Simulation summary

With r²SCAN, we obtain for Au4 Ba2 Ga1 In3 (P-4m2) a density of states at the Fermi level of 0.54 per eV per atom.
With r²SCAN, we obtain for Ag5 Y2 (Ibam) a formation energy per atom of -0.23 eV/atom.
With r²SCAN, we obtain for Hf9InSn2 (P4/mmm) a CIELAB lightness L* of 77, an a* of 6, a yellowness (b*) of 2 and a C* (CIELAB color) of 6.
Calculations on Ga1 Se2 (P1) with r2SCAN+rVV10 yield an in-plane conduction-band effective mass of 0.93 m_e, an electron density-of-states effective mass of 0.97 m_e, an effective density of states for electrons at room temperature of 2.4e+19 per cm³, a CB1–CB2 separation of 0.63 eV, an effective mass of a hole (m*h) of 3.0 m_e and an effective mass of holes within the layers of 2.2 m_e.